DFT results

tetragonal SrAu4Bi4 [I4/m] was studied in vdW-DF-cx, where its density of states N(E) averaged over approximately EF ± 0.2 eV equals 0.364 states/eV per atom. rhombohedral AgCo2Sn4 [R-3m] was studied in MS1 (remark: doubtful), where its density of states N(E) averaged over approximately EF ± 0.2 eV equals 0.512 states/eV per atom. orthorhombic Hf2TiN [Cmmm] was studied in DFT-HSE06, where its density of states N(E) averaged over approximately EF ± 0.2 eV equals 0.392 states/eV per atom and its average electron speed at the Fermi level equals 4.443 10⁵ m/s. tetragonal Ru8Si [I4/mmm] (-2.4% axial strain in the [110] direction) was studied in DFT-PBEsol, where its density of states N(E) averaged over approximately EF ± 0.2 eV equals 0.915 states/eV per atom, its strain energy equals 7.783 meV/atom and its uniaxial stress σ (positive in tension) equals -7.794 GPa. Within DFT-r2SCAN, cubic Rh3Co [Pm-3m] (+1.5% axial strain in the [110] direction) is found to have a density of states N(E) averaged over approximately EF ± 0.2 eV of 1.034 states/eV per atom, an average electron speed at the Fermi level of 3.995 10⁵ m/s, a degree of spin polarisation around EF of -35.51 % and a maximum spin magnetic moment on a single atom of 2.247 Bohr magnetons. Within DFT-HSE06, cubic TiTaCr4 [F-43m] is found to have a density of states N(E) averaged over approximately EF ± 0.2 eV of 0.368 states/eV per atom. trigonal Sr6IrO [P-31m] was studied in r²SCAN+rVV10, where its density of states N(E) averaged over approximately EF ± 0.2 eV equals 0.621 states/eV per atom. orthorhombic Ti3Sn [Cmcm] (P = 12 GPa) was studied in OFR2, where its density of states N(E) averaged over approximately EF ± 0.2 eV equals 0.834 states/eV per atom. orthorhombic Nb6MoPd [Cmmm] (P = 3 GPa) was studied in DFT (LDA), where its density of states N(E) averaged over approximately EF ± 0.2 eV equals 0.804 states/eV per atom. Within DFT-PBEsol, tetragonal Ti2ZrCo3 [P4/mmm] (constrained to the Hf2ZrCo3 lattice) is found to have a density of states N(E) averaged over approximately EF ± 0.2 eV of 1.117 states/eV per atom, a degree of spin polarisation around EF of -8.84 %, a maximum spin magnetic moment on a single atom of 0.869 Bohr magnetons, a magnetocrystalline anisotropy energy (MAE, easy axis positive) of -0.018 meV/atom, a MAE per unit volume (positive for easy-axis anisotropy) of -0.186 MJ/m³ and a local orbital moment on the most magnetic species of 0.042 Bohr magnetons. Sc6Sn2N [P-3m1] was studied in DFT-r2SCAN, where its density of states N(E) averaged over approximately EF ± 0.2 eV equals 1.210 states/eV per atom. orthorhombic PtCu3 [Pmm2] was studied in DFT-r2SCAN, where its density of states N(E) averaged over approximately EF ± 0.2 eV equals 0.327 states/eV per atom. Within DFT-PBEsol, rhombohedral Pb2ZnSnTe4 [R3m] is found to have a density of states N(E) averaged over approximately EF ± 0.2 eV of 0.134 states/eV per atom. tetragonal CdY2GaO [P4/mmm] was studied in r²SCAN-L, where its density of states N(E) averaged over approximately EF ± 0.2 eV equals 0.459 states/eV per atom. Nb3Sn2 [P4/mbm] was studied in DFT-r2SCAN, where its density of states N(E) averaged over approximately EF ± 0.2 eV equals 0.684 states/eV per atom. Within MS-B86bl, tetragonal Ti4O5 [I4/m] (biaxially strained by +1% in the (100) plane) is found to have a density of states N(E) averaged over approximately EF ± 0.2 eV of 0.436 states/eV per atom, a strain energy of 1.069 meV/atom and an average in-plane normal stress (+ tensile, − compressive) of 3.291 GPa. Within DFT-HSE06, cubic RhCoAl2 [Fm-3m] is found to have a density of states N(E) averaged over approximately EF ± 0.2 eV of 0.190 states/eV per atom and an average electron speed at the Fermi level of 5.937 10⁵ m/s. Within DFT-r2SCAN, tetragonal ScTa2Ga4 [I4/mmm] (biaxially strained by +0.75% in the (001) plane) is found to have a density of states N(E) averaged over approximately EF ± 0.2 eV of 0.358 states/eV per atom, a strain energy of 1.760 meV/atom and an average in-plane normal stress (+ tensile, − compressive) of 2.160 GPa. hexagonal Pd2BiTe [P-6m2] (-1.2% axial strain in the [1-100] direction) was studied in DFT-r2SCAN, where its density of states N(E) averaged over approximately EF ± 0.2 eV equals 0.476 states/eV per atom, its average electron speed at the Fermi level equals 6.231 10⁵ m/s, its strain energy equals 0.610 meV/atom and its uniaxial stress σ (positive in tension) equals -0.726 GPa. ScGe2InTe5 [P3m1] was studied in optPBE-vdW, where its density of states N(E) averaged over approximately EF ± 0.2 eV equals 0.165 states/eV per atom. W2VS5Te [P3m1] was studied in rVV10, where its density of states N(E) averaged over approximately EF ± 0.2 eV equals 0.228 states/eV per atom, its degree of spin polarisation around EF equals -65.85 %, its G_VRH equals 32.87 GPa, its Young's modulus (Voigt–Reuss–Hill average) equals 82.11 GPa, its single-crystal elastic constant C11 equals 191.3 GPa and its single-crystal elastic constant C12 equals 46.17 GPa. Within PBEsol+D3, bct In (+2% axial strain in the [001] direction) is found to have a density of states N(E) averaged over approximately EF ± 0.2 eV of 0.398 states/eV per atom and an average electron speed at the Fermi level of 16.33 10⁵ m/s. Ti2VS2Se4 [P3m1] was studied in r²SCAN+D3(BJ), where its density of states N(E) averaged over approximately EF ± 0.2 eV equals 0.129 states/eV per atom, its degree of spin polarisation around EF equals 49.30 % and its maximum spin magnetic moment on a single atom equals 1.197 Bohr magnetons. Within mBEEF, monoclinic Sr4Ga2Ge2BiAs [Pm] is found to have a density of states N(E) averaged over approximately EF ± 0.2 eV of 0.259 states/eV per atom. ε-Ti2N [P42/mnm] (-4.5% uniaxial strain along [001], other dimensions held) was studied in DFT-HSE06, where its density of states N(E) averaged over approximately EF ± 0.2 eV equals 0.321 states/eV per atom, its strain energy equals 41.98 meV/atom and its uniaxial stress σ (positive in tension) equals -26.06 GPa. Within DFT-PBEsol, monoclinic Ti4InGa [C2/m] (remark: doubtful: the average over energy may be far from the value at the Fermi level itself, and can even change the other way) is found to have a density of states N(E) averaged over approximately EF ± 0.2 eV of 0.848 states/eV per atom. Within DFT-HSE06, TiRuAl5 [P4/mmm] (-2% biaxial strain in the (001) plane) is found to have a density of states N(E) averaged over approximately EF ± 0.2 eV of 0.257 states/eV per atom. Within DFT-r2SCAN, cubic perovskite LaCoO3 is found to have a density of states N(E) averaged over approximately EF ± 0.2 eV of 0.829 states/eV per atom and a degree of spin polarisation around EF of -80.90 %. Within DFT-PBEsol, rhombohedral In2Ni3As [R-3m] (constrained to the Mg2Ni3As lattice) is found to have a density of states N(E) averaged over approximately EF ± 0.2 eV of 0.480 states/eV per atom. Co3Ge [Cmcm] (no spin) was studied in mBEEF, where its density of states N(E) averaged over approximately EF ± 0.2 eV equals 1.683 states/eV per atom. rhombohedral Ga5N4As [R3m] was studied in DFT (LDA), where its density of states N(E) averaged over approximately EF ± 0.2 eV equals 0.076 states/eV per atom. trigonal HfTa2S2Se4 [P3m1] (biaxially strained by +1.5% in the (0001) plane) was studied in rev-vdW-DF2, where its density of states N(E) averaged over approximately EF ± 0.2 eV equals 0.643 states/eV per atom, its strain energy equals 5.947 meV/atom and its average in-plane normal stress (+ tensile, − compressive) equals 2.867 GPa.